First-principles data

| compound | symmetry | system | functional | remark | result |
|---|---|---|---|---|---|
| pristine (1̄11) facet of monoclinic-phase ZrO₂ | - | ordered monolayer of the carboxylic acid C12H24O3 (R-COOH → RCOO* + H*, R = 11-hydroxyundecyl, H* on a surface anion), molecular coverage 2.25 nm⁻², 1 per periodic cell | BEEF-vdW on rev-vdW-DF2 geometries | not checked against measurements | energy change per molecule on reaction of the gas with the uncoated surface (negative if energy is released) -2.55 eV |
| reaction Co(tmeda)Cl2* + AlH3* → Co(tmeda)Cl* + AlH3Cl* on Co(0001) | - | tmeda: tetramethylethylenediamine | optB88-vdW//rev-vdW-DF2 | this method puts whole depositions too far uphill; a bond is so stretched that an adsorbate may be little more than its pieces; a pose with a barely broken bond is lower | ΔE_rxn (species adsorbed separately) -0.83 eV |
| cubic AlSc | No. 221 | Cu_Sc | PBEsol on r2SCAN geometries | not checked against measurements; may not be converged with the cell's size | dissolution energy of Cu with elemental bulk Cu and Sc as reference states 0.84 eV |
| gas-phase protolysis Ta((CH3)3CN)(N(CH3)2)3 + (CH3)2NNH2 → Ta(CH3N(CH3)NH)((CH3)3CN)(N(CH3)2)2 + HN(CH3)2 | - | - | ωB97X-D3(BJ) | - | internuclear separation of the reacting Ta–N bond in the first reactant 2.00 Å; Mayer bond order of the reacting Ta-N bond in the first reactant 1.06; Hirshfeld partial charge on the Ta atom of the first reactant 0.67 e; R_H–N (reacting bond in reactant 2) 1.01 Å; MBO of the reacting H–N bond in reactant 2 0.99 |
| wurtzite AlN | P63mc | interstitial As, neutral, 1 unpaired electron, 1e20 defects/cm³, averaged over directions | r2SCAN + T-matrix and Boltzmann transport | this method missed its lab check; leaves out scattering by the defect's spin or reorientation | phonon thermal conductivity at room temperature including only the defect's force-constant perturbation and not its mass 135 W/(m·K) |
| Ru | P63/mmc | cleavage through a sheet of Zr on Ru sites in the (0001) plane, 3.95 Zr per nm² or 1 per 4 primitive cells of the plane, neutral cell, cut between atomic planes 2.13 Å apart | DFT (r2SCAN) | - | rigid decohesion energy at an opening of 2.2 Å 4.963 J/m^2; ideal work of separation (rigid, fully separated) 5.475 J/m^2 |
| shorted parallel-plate capacitor made of (0001)-oriented WZ AlN and (111)-oriented, titanium-terminated TiN electrodes | - | 8 cation planes thick, rock-salt TiN strained to fit the film, abrupt single-domain model, with 1 N added for each outermost cation at its top interface, polarized toward the top interface, planes counted from the interface that the polarization points away from | r2SCAN+rVV10 | not checked against measurements | polar cation–anion off-centring along the film normal in cation layer 1 0.59 Å; polar cation–anion off-centring along the film normal in cation layer 2 0.60 Å; polar cation–anion off-centring along the film normal in cation layer 3 0.60 Å; polar cation–anion off-centring along the film normal in cation layer 4 0.60 Å; polar cation–anion off-centring along the film normal in cation layer 5 0.60 Å; polar cation–anion off-centring along the film normal in cation layer 6 0.60 Å |
| COOH adsorbed on (CH₃)₃CN-precovered Mo(110) with 1.7 (CH₃)₃CN per nm² | - | A = 1.75 nm² | RPBE//rev-vdW-DF2 | the same calculation in rev-vdW-DF2 missed its lab check on clean surfaces; the clean surface's cell may differ in width | ΔE_ads relative to the clean surface (positive = weaker adsorption) -0.10 eV |